DFT results

F6NaRb2Rh in Fm-3m, No. 225
functional: r2SCAN
average Bader volume of Rb: 23.5 Å^3
average Bader volume of Na: 7.6 Å^3
average Bader volume of Rh: 11.6 Å^3
average Bader volume of F: 14.2 Å^3

AsSeSn2 in R-3m, No. 166
functional: r2SCAN+rVV10
shear elastic modulus: 21.0 GPa
elastic modulus (E): 56.8 GPa
ν: 0.35
mass per unit volume: 6.54 g/cc
bulk modulus of elasticity: 65.0 GPa
A^U: 0.35